{"formula": "Ba2FeTeO6", "sg": "C2/m, No. 12", "xc": "r2SCAN+U", "mean Bader charge (Ba) [e]": 1.62, "mean Bader charge (Fe) [e]": 1.46, "mean Bader charge (Te) [e]": 3.37, "mean Bader charge (O) [e]": -1.35}
{"formula": "K6Na3GaSb4", "sg": "P6_3/mmc, No. 194", "xc": "r2SCAN+rVV10", "mean electron mass [electron masses]": 0.36}
{"formula": "Mn2TaSe6", "sg": "C2/m", "xc": "r2SCAN+rVV10", "volume [Å³ per atom]": 22}
{"formula": "V3OF11", "sg": "P1, No. 1", "xc": "r2SCAN+U+rVV10 shifted to the HSE06 gap", "onset of direct absorption at 1 per μm [eV]": 3.00, "theoretical onset above band gap [eV]": 0.05, "onset of direct absorption at 10 per μm [eV]": 3.28, "direct absorption at 589 nm [per μm]": 0.00, "efficiency of an ideal solar cell 0.5 μm thick by direct absorption [%]": 4.0}
{"formula": "Tl3YNp2Te6", "sg": "C2/m", "xc": "r2SCAN+rVV10", "volume [Å³ per atom]": 35}
{"formula": "MnPtZn2", "sg": "I4/mmm, No. 139", "xc": "r2SCAN meta-GGA", "quadrupole coupling size (Zn) [MHz]": 9.17, "highest NQR line (Zn) [MHz]": 2.73}
{"formula": "FePd4In", "sg": "C2/m, No. 12", "xc": "r2SCAN meta-GGA", "electrons per atom (filled shells, Fe 3d)": 6.4, "band centre from the Fermi level (filled shells, Fe 3d) [eV]": -3.69, "electrons per atom (filled shells, Pd 4d)": 9.4, "band centre from the Fermi level (filled shells, Pd 4d) [eV]": -2.83, "electrons per atom (filled shells, In 5s)": 1.1, "band centre from the Fermi level (filled shells, In 5s) [eV]": -6.60}
{"formula": "Mg4Ir2SnSi", "sg": "P-6m2, No. 187", "case": "193Ir Mössbauer spectroscopy", "xc": "r2SCAN meta-GGA", "mean isomer shift against Ir metal [mm/s]": 0.28}